According to PET-OMat-S (machine-learned potential), CaLaIrPt [Amm2] has a lowest optical phonon frequency at Γ (imaginary shown as negative) of 63.45 cm⁻¹.